DFT results

Within optB88-vdW//rev-vdW-DF2, the WSi2(112) surface reaction WO2Cl2* → WO2Cl* + Cl* (tetragonal structure, Si-terminated slab, 14.5 at./nm² of preadsorbed Si) (surface cell area 1.24 nm²) (remark: the same calculation in rev-vdW-DF2 missed its lab check on clean surfaces' barriers; the surface itself rearranges; the search may have missed a lower arrangement of the layer) is found to have an energy barrier for the surface reaction from the adsorbed initial state of 0.64 eV.
Within LAK + Boltzmann transport with a constant mean free path, Nb7B4C4 [Immm, no. 71] (r2SCAN-relaxed structure, a < b < c) (remark: not checked against measurements) is found to have a Δρ⊥/ρ0 (orbital, averaged over three axes, Bλ = 100 T·nm) of 3.9 %, a Δρ⊥/ρ0 (orbital, averaged over three axes, Bλ = 1000 T·nm) of 96 %, an orbital Δρ∥/ρ0 averaged over three axes at Bℓ = 100 T·nm of 2.0 % and an orbital Δρ∥/ρ0 averaged over three axes at Bℓ = 1000 T·nm of 26 %.
An isolated [111] nanowire with a diameter of 0.94 nm, made of OsSi [Pm-3m, no. 221] (longitudinal transport at 300 K, one 28-atom Os14Si14 unit per period, from projections onto atom-centered spheres) was studied in r2SCAN meta-GGA, where its fraction of the ballistic conductance carried by undercoordinated atoms equals 86.0 %.
single Ca atom on freestanding 1T-TiS2 monolayer with two S vacancies at nearest sites on opposite faces was studied in HSE06+rVV10 on r2SCAN+rVV10 geometries (remark: the same calculation in r2SCAN+rVV10 missed its lab check; includes a lasting relaxation of the sheet; the empty opening is metastable; the highest hop lies on one face, not in the crossing), where its penetration transition-state energy vs. free atom equals -2.93 eV and its relative energy of the pass-through transition state (zero: adatom on pristine sheet) equals 1.43 eV.
oxygen interstitial close to the amorphous La2O3/amorphous SiO2 interface (d = 1.8 Å from interface 1 into a-La2O3, bonding: 4 La (q = +2), 4 La (q = -2)) was studied in HSE06 hybrid DFT (remark: one site in one model; the defect moves or rebonds away from this site; not converged with the cell's size; its depth differs with its charge; this method missed its lab check; includes rebonding), where its ΔQ (+2/0) equals 13.4 amu^½ Å.
Within rev-vdW-DF2, Cu_5 on clean Si0.5Ge0.5(100) p(2×2) (buckled-dimer reconstruction) (most stable structure located, not reacted with the substrate) (remark: the same calculation in r2SCAN+rVV10 missed its lab check; an atom lies within the surface; includes a change of depth between the clusters; rests on an intact structure that is metastable against reacting with the surface) is found to have a single-atom removal energy, referenced to an isolated adatom on the surface of 0.49 eV and a ΔE of fission into supported clusters of size 3 and 2 of 0.48 eV.
Within r2SCAN+rVV10, a (111)-oriented CaTiO3/CaHfO3 perovskite superlattice (alternating 1 and 1 cation planes, zero stress) (remark: not checked against measurements) is found to have an E_form from 0.5 perovskite-type CaTiO3 and 0.5 perovskite-type CaHfO3 of 59.9 meV per formula unit.
Within optB86b-vdW on r2SCAN geometries, Be on P's site in MoP [P-6m2] (rich limits set by the pure elements or spontaneous vacancies, ignoring other compounds) (remark: not checked against measurements) is found to have a dissolution energy of Be from bulk Be (Mo-rich) of 0.17 eV and a dissolution energy of Be from bulk Be (P-rich) of 1.54 eV.
A substitutional nitrogen impurity complexed with a substitutional indium impurity in Ge (at the measured lattice, charge 0, C3v symmetry, local vibrational mode: the highest of 2, 2-fold degenerate) was studied in r2SCAN meta-GGA, where its isotopic shift in harmonic frequency on replacing the defect's ¹⁴N with ¹⁵N equals -13.4 1/cm.
Within ωB97X-D3(BJ), the transition state of the gas-phase abstraction Rh(EtCp)(chd) + H → Rh(cyclo[CH2CHCHCHCHCH])(EtCp) + H2 (doublet path; chd: 1,3-cyclohexadiene) is found to have a r_C–H (breaking bond) of 1.25 Å, a Mayer bond order for the C-H bond being cleaved of 0.60, a length of the forming H–H bond of 1.05 Å and a Mayer bond order of the nascent H–H bond of 0.36.
the gas-phase reaction TaFI4 + HF → TaF2I3 + HI was studied in r2SCAN-D4//ωB97X-D3(BJ) (remark: the same calculation in ωB97M-V missed its lab check on activation energies), where its enthalpy barrier at 298 K with respect to the free reactants on the singlet potential energy surface equals -13.3 kJ mol⁻¹.
Within HSE06 hybrid DFT, arsenic substituting for oxygen in bixbyite In2O3 [Ia-3, no. 206] (charge +2, spin 1/2, about C1 symmetry, nucleus: In with 5 O at 2.08 to 2.22 Å and 1 As at 2.70 Å, 2.7 Å from the atom with the most spin) (remark: this charge is never the stable one) is found to have a CQ(¹¹⁵In) of 142 MHz, an EFG asymmetry parameter η of 0.44, a Voronoi atomic spin population ρ of 0.031 electrons, an integrated s spin density inside the atomic PAW sphere of 0.002 electrons, a net p-electron spin within the atom's projector augmented-wave sphere of 0.008 electrons and a d contribution to the site's PAW-sphere spin magnetisation of 0.008 electrons.